| crystal | space group | case | method | remark | result | experimental value |
|---|---|---|---|---|---|---|
| α-YSF | P4/nmm | - | DD-r²SCANH with spin-orbit coupling | - | calculated band gap 2.83 eV | - |
| CsPt2Sn | P63/mmc | - | DFT-r2SCAN | - | bulk modulus 47 GPa | - |
| Zr$_5$Bi$_3$ | P6$_3$/mcm, #193 | - | r²SCAN+rVV10 | the magnetic order is undecided | largest atomic moment 0.25 μB; magnetisation 0.08 T; size of the spin polarisation at Fermi level 18 %; lead of parallel spins over the best other order 4 meV per magnetic atom | - |
| OsIr | R-3m, #166 | - | DFT-r2SCAN | - | density 22.51 g/cm³; energy above competing phases 65 meV/atom; cohesive energy 7.57 eV/atom; states at Fermi level 0.66 per eV per atom | - |
| V$_2$SiO$_4$ | Pnma, #62 | neutral vacancy on the vanadium sublattice (v$_\text{V}$) | r²SCAN+U | - | change of the net moment by a vacancy 2.83 μB | - |
| Dy2Pt2O7 | Imma | - | DFT-r2SCAN | - | shear modulus 100 GPa; Young's modulus 259 GPa | - |
| RhGeO$_4$ | Cmmm, #65 | - | DFT-r2SCAN | - | formation energy -1.32 eV per atom | - |
| La2Ni2Se | R-3m | (01-15) surface | DFT-r2SCAN | on (01−15), next to La and Ni | barrier to splitting gaseous N2 in r2SCAN 0.05 eV; barrier to splitting adsorbed N2 in r2SCAN 0.42 eV; energy of N2's fragments side by side in r2SCAN -2.42 eV | - |
| Sc$_3$InO$_6$ | Ia-3, #206 | - | DFT-r2SCAN | - | calculated band gap 3.64 eV | - |
| (0001)-oriented Sr$_4$Be$_2$Sb$_2$S$_3$ surface | P-3m1, #164 | - | r²SCAN+rVV10 | - | surface energy 0.46 J/m² | - |
| Sc$_2$GeSe | P4/nmm, #129 | - | DFT-r2SCAN | - | volume 20.9 Å³ per atom | - |
| Ba3Ta3O10 | C2/m | - | DFT-r2SCAN | - | shear modulus 70 GPa; Young's modulus 178 GPa | - |
| NaLiWO$_4$ | P4$_1$22, #91 | - | DFT-r2SCAN | - | formation energy -2.36 eV per atom | - |
| (001)-oriented Ni$_2$ThO$_4$ surface | P4/nmm, #129 | - | r²SCAN+U | may be polar | surface energy 1.11 J/m² | - |
| Zr$_2$Ru$_4$PbSn | P4/mmm, #123 | - | DFT-r2SCAN | - | density 11.17 g/cm³; energy above competing phases 14 meV/atom; cohesive energy 5.83 eV/atom | - |
| Sc2MgHfGa2B7 | R-3m | - | DFT-r2SCAN | - | net magnetic moment 0.00 μB per atom | - |
| ScIn$_2$GaN$_4$ | Pmn2$_1$, #31 | - | DFT-r2SCAN | - | volume 14.1 Å³ per atom | - |
| Zr2TaWC4 | R-3m | - | DFT-r2SCAN | - | bulk modulus 294 GPa | - |
| Ba7Sr6Cd(O2)14 | P-1 | - | DFT-r2SCAN | - | density 5.17 g/cm³; energy above competing phases 39 meV/atom; cohesive energy 4.48 eV/atom | - |
| La2WO6 | P212121 | - | DFT-r2SCAN | - | density 6.69 g/cm³; energy above competing phases 22 meV/atom; cohesive energy 6.91 eV/atom | - |
| Sr$_7$Pt$_4$Ag$_2$Sb$_6$Cl$_2$ | R-3m, #166 | - | r²SCAN+rVV10 | - | formation energy -1.24 eV per atom | - |
| HgSn$_6$As$_2$ | Fd-3m, #227 | - | DFT-r2SCAN | - | volume 34.0 Å³ per atom | - |
| LaGdSiO$_5$ | P2$_1$/c, #14 | - | r²SCAN+U, at the excited state's structure | - | depth of Ce³⁺'s 5d level below the conduction band 0.73 eV | - |
| (111)-oriented face-centered cubic thulium surface | - | - | DFT-r2SCAN | - | work function 3.43 eV | Tm (hcp, P63/mmc): work function 3.12 eV (thermionic) |
| Cu$_3$SbTe | P4/nmm, #129 | - | DFT-r2SCAN | - | volume 19.4 Å³ per atom | - |
| Mg$_3$Si$_2$B$_{14}$ | Pm, #6 | - | r²SCAN+rVV10 | - | bulk modulus 138 GPa | - |
| Ni$_4$Ga$_3$Al | Im-3m, #229 | - | DFT-r2SCAN | - | net magnetic moment 0.00 μB per atom | - |
| Be$_4$W$_2$H$_{12}$C$_3$O$_8$F$_4$ | Cmc2$_1$, #36 | - | r²SCAN+rVV10 | - | formation energy -1.66 eV per atom | - |
| BiFeS$_3$ | Pcca, #54 | - | r²SCAN+rVV10 | - | shear modulus 17 GPa; Young's modulus 44 GPa | - |
| Cu$_{23}$O$_{12}$ | P-3m1, #164 | - | DFT-r2SCAN | - | density 6.09 g/cm³; energy above competing phases 45 meV/atom; cohesive energy 4.02 eV/atom; states at Fermi level 0.34 per eV per atom | - |
| β-gallium oxide | C2/m, #12 | - | DFT-r2SCAN | - | density 5.90 g/cm³; energy above competing phases -333 meV/atom; cohesive energy 4.88 eV/atom | density 5.88 g/cm³ (β, X-ray density), cohesive energy 4.94 eV per atom (heats of formation) |
| Ti47NiBeGe47 | Pm | - | DFT-r2SCAN | - | volume 15.8 Å³ per atom | - |